non-crystalline HfO2 with 6.7 surface OH groups per square nanometer, GaCl3 adsorbed on a full inhibitor layer of aniline (bound by aniline + OH* → C6H6N* + H2O; 4.2 per nm²), less one molecule per cell,, 1.19 nm² supercell by transition-state theory on r2SCAN+rVV10 (remark: not checked against measurements; one patch of a glass that a learned potential made; with estimated vibrations) → Arrhenius activation energy of molecular desorption (250 °C) 1.19 eV, log10 of the prefactor of molecular desorption in s⁻¹ (250 °C) 17.9, log10 of the rate constant of molecular desorption in s⁻¹ (150 °C) 3.7, log10 of the rate constant of molecular desorption in s⁻¹ (250 °C) 6.4, log10 of the rate constant of molecular desorption in s⁻¹ (350 °C) 8.2